With GGA-PBE, we obtain for HfZrO$_3$S [Pmm2, orthorhombic] (remark: doubtful: it relaxed to a cell whose proportions differ from the given one's by over 8%) a formation energy of -2.81 eV per atom.